CoTbSi3 (I4mm), mobile holes (h⁺) by r²SCAN + SOC (remark: The undoped crystal's own electrons and holes change the coefficient by 10 μV/K or more up to 10²¹ per cm³ at 300 K, up to 10²¹ at 600 K and up to 10²¹ at 900 K, and the second set's often at heavier doping and lower temperature too. Those values, of which some even have their sign reversed, hang on the overlap, and on giving electrons and holes the same relaxation time) => Seebeck coefficient at 600 K and a carrier concentration of 1e+18 cm⁻³ 0 μV K⁻¹, Seebeck coefficient at 600 K and a carrier concentration of 1e+19 cm⁻³ 0 μV K⁻¹, Seebeck coefficient at 600 K and a carrier concentration of 1e+20 cm⁻³ 0 μV K⁻¹, Seebeck coefficient at 600 K and a carrier concentration of 1e+21 cm⁻³ 2 μV K⁻¹